First-principles data

MACE-MPA-0 (machine-learned potential) gives V6CrGa (Pm-3) a formation energy of -0.09 eV per atom. r²SCAN+D3(BJ) gives a 2D form of YPSe4 (P-1) (thickness 1 layer) a formation energy of -0.94 eV per atom. MS-PBEl predicts that Zr2VN2 (C2/m) (remark: doubtful: it includes the strain energy of another functional's geometry) has a formation energy of -1.33 eV per atom. r2SCAN predicts that CsAcCl4 (Fd-3m) has a formation energy of -2.61 eV per atom. r2SCAN predicts that Sc2FeAg (P4/mmm) has a formation energy of -0.13 eV per atom. optB88-vdW gives GaInAs2 (Pmc21) (remark: doubtful: it includes the strain energy of another functional's geometry) a formation energy of -0.27 eV per atom. LDA gives Sc7Co2S2 (Imm2) (remark: doubtful: it includes the strain energy of another functional's geometry) a formation energy of -0.96 eV per atom. r2SCAN gives Hf5Mn4Fe (P4/mmm) a formation energy of -0.04 eV per atom. PBEsol gives Sc2Al3SiGe (Cm) a formation energy of -0.55 eV per atom. HSE06 gives BaAg4Sb2 (P42/mnm) (remark: doubtful: it includes the strain energy of another functional's geometry) a formation energy of -0.40 eV per atom. r2SCAN gives SrMgPd4Sn2 (R-3m) a formation energy of -0.69 eV per atom. PBEsol+D3 gives Sn2Ge3C (Imm2) (remark: doubtful: it includes the strain energy of another functional's geometry) a formation energy of 0.41 eV per atom.